Computed values

crystal & space group & system & method & remark & E$_{A}$ − E$_{V}$ [eV] & distance of the deepest charge transition level from the closer band edge [eV] \\
\hline
Ag$_{2}$CdSiSe$_{4}$ & Pmn2$_{1}$, #31 & V$_{Ag}$ defect & a hydrogen-like model (on r2SCAN's band mass) & a hydrogen-like estimate & 0.09 & 0.09 \\
CuAlSeS & I2$_{1}$2$_{1}$2$_{1}$, #24 & V$_{Cu}$ defect & a hydrogen-like model (on r2SCAN+rVV10's band mass) & a hydrogen-like estimate & 0.15 & 0.15 \\